Simulation summary

Within transition-state theory on optB88-vdW//r²SCAN+rVV10, bis(tert-butylimido)bis(dimethylamido)molybdenum adsorbed on a full inhibitor layer of trimethoxy(propyl)silane (bound by Si(nPr)(OMe)3 + H* → SiC5H13O2* + CH4O; 2.8 per nm²), less one molecule per cell, on amorphous SiO₂ with 4.1 OH per 100 Å² of surface (1.45 nm² periodic slab, gas held at 10 Pa) (remark: not checked against measurements; one patch of a glass that a learned potential made; the slab has a lower form; with estimated vibrations) is found to have a log10 of the equilibrium site occupancy (fraction of sites) by the intact molecule at 250 °C, neglecting reactions of -3.6. Within transition-state theory on rev-vdW-DF2//r²SCAN+rVV10, tetrakis(dimethylamido)molybdenum adsorbed on a full inhibitor layer of acetylacetone (enol) (bound by Hacac + NH2* → C5H7O2* + NH3; 3.4 per nm²) on amorphous Si3N4 with 4.3 NH2 and 4.3 NH per nm² (1.16 nm² cell, gas at 10 Pa) (remark: not checked against measurements; one patch of a glass that a learned potential made; the slab has a lower form; with estimated vibrations) is found to have a log10 of the equilibrium site occupancy (fraction of sites) by the intact molecule at 250 °C, neglecting reactions of -7.5. Tricarbonyl(1,3-cyclohexadiene)ruthenium adsorbed on a full inhibitor layer of acetic acid (bound by AcOH → C2H3O2* + ½ H2; 7.6 per nm²), less one molecule per cell, on bare (0001) face of ruthenium (1.57 nm² periodic slab, gas held at 10 Pa) was studied in transition-state theory on r²SCAN+rVV10 (remark: not checked against measurements; with estimated vibrations), where its log10 of the equilibrium site occupancy (fraction of sites) by the intact molecule at 250 °C, neglecting reactions equals -9.9. Within transition-state theory on rev-vdW-DF2//r²SCAN+rVV10, isopropoxodimethylaluminium adsorbed on a full inhibitor layer of acetic acid (bound by AcOH → C2H3O2* + ½ H2; 7.4 per nm²), less one molecule per cell, on bare W(110) (1.48 nm² cell, gas at 10 Pa) (remark: not checked against measurements; a better pose may have been missed; the adsorbed precursor has a lower state, perhaps behind a barrier; with estimated vibrations) is found to have a log10 of the equilibrium site occupancy (fraction of sites) by the intact molecule at 250 °C, neglecting reactions of -10.8.